First-principles data

formula; symmetry; case; functional; result
walstromite (BaCa₂Si₃O₉); -; mobile electrons; r2SCAN+SOC; "Seebeck coefficient at 300 K (doping 1e+18 per cm³) -392 μV/K; Seebeck coefficient at 300 K (doping 1e+19 per cm³) -203 μV/K; Seebeck coefficient at 300 K (doping 1e+20 per cm³) -62 μV/K"
CaAl₂O₄; P2₁/m, #11; -; r2SCAN; "highest mode slope 6.4 cm-1/GPa; highest mode Gruneisen parameter 1.43; least Gruneisen parameter of modes from 50 cm-1 0.53; bulk modulus 168 GPa"